DFT results

Formula	Symmetry	Method	Remark	net spin moment [μB per atom]
lithium zinc thiophosphate	I$\bar{4}$	DFT-r2SCAN	-	0.00
Li8Pd5H6	I4/mmm	DFT-r2SCAN	-	0.00
TmKS$_2$	R$\bar{3}$m	DFT-r2SCAN	4f moments left out	0.00
GaAlSeS2	P-3m1	r²SCAN+rVV10	-	0.00
Ba$_2$ThN$_2$ (barium thorium nitride)	P$\bar{3}$m1, #164	r²SCAN+rVV10	-	0.00
Ag2ZnIBr3	R-3m	r²SCAN+rVV10	-	0.00
GaZnIrCo	F$\bar{4}$3m	DFT-r2SCAN	-	0.00
Rh$_3$ScSr$_2$	Immm	DFT-r2SCAN	-	0.00